Simulation summary

4H-SiC (P63mc), Be on Si's site next to Sc on Si's site, 4H polytype, charge 0, spin 1/2, on the quasi-cubic site of Si and the quasi-cubic site of Si, about C1 symmetry, nucleus: Be with 4 C at 1.76 to 1.91 Å, part of the defect, 1.91 Å from the atom with the most spin / HSE06 / isotropic hyperfine coupling constant for ⁹Be: 0.20 MHz / axial component b of the beryllium-9 hyperfine tensor (A∥ = A_iso + 2b): -1.74 MHz / Voronoi spin population of the atom: 0.116 electrons / spin-up minus spin-down s occupation in the atom's PAW sphere: 0.001 electrons / net p-electron spin within the atom's projector augmented-wave sphere: 0.044 electrons
monoclinic gallia, Mg–Be complex (MgGa–BeGa), charge -1, spin 1/2, on the Ga site with 4 O at a mean 1.84 Å and the Ga site with 6 O at a mean 2.00 Å, about C1 symmetry, nucleus: Be with 4 O at 1.63 to 1.73 Å, part of the defect, 1.73 Å from the atom with the most spin / HSE06 / isotropic hyperfine coupling constant for ⁹Be: 3.50 MHz / axial component b of the beryllium-9 hyperfine tensor (A∥ = A_iso + 2b): -1.29 MHz / ⁹Be quadrupole coupling constant: 0.76 MHz / asymmetry parameter η: 0.29 / Voronoi spin population of the atom: -0.009 electrons / spin-up minus spin-down s occupation in the atom's PAW sphere: -0.003 electrons
carbon (C) (Fd-3m), Be–As complex (BeC–AsC), charge 0, spin 1/2, about C3v symmetry, nucleus: Be with 3 C at 1.62 Å and 1 As at 1.89 Å, part of the defect, 1.89 Å from the atom with the most spin / DD-PBE0 on HSE06 geometries / isotropic hyperfine coupling constant for ⁹Be: -53.0 MHz / axial component b of the beryllium-9 hyperfine tensor (A∥ = A_iso + 2b): -1.45 MHz / ⁹Be quadrupole coupling constant: 2.17 MHz / Voronoi spin population of the atom: 0.128 electrons
aluminum nitride (AlN), Si–Be complex (SiAl–BeAl), charge +1, spin 1/2, about Cs symmetry, nucleus: Be with 3 N at 1.70 to 1.78 Å, part of the defect, 2.59 Å from the atom with the most spin / PBEsol on HSE06 geometries / isotropic hyperfine coupling constant for ⁹Be: -0.36 MHz / axial component b of the beryllium-9 hyperfine tensor (A∥ = A_iso + 2b): -0.45 MHz / ⁹Be quadrupole coupling constant: 1.89 MHz / Voronoi spin population of the atom: 0.011 electrons
gallium(III) nitride (GaN), Be–B complex (Be_i–B_Ga), charge +1, spin 1/2, about Cs symmetry, nucleus: Be with 3 N at 1.62 to 1.80 Å, 1 B at 1.89 Å and 3 Ga at 2.38 to 2.54 Å, part of the defect, 1.89 Å from the atom with the most spin / HSE06 (remark: this charge is never the stable one) / isotropic hyperfine coupling constant for ⁹Be: 0.47 MHz / axial component b of the beryllium-9 hyperfine tensor (A∥ = A_iso + 2b): -0.74 MHz / ⁹Be quadrupole coupling constant: -1.25 MHz / asymmetry parameter η: 0.51 / Voronoi spin population of the atom: 0.023 electrons / net p-electron spin within the atom's projector augmented-wave sphere: 0.009 electrons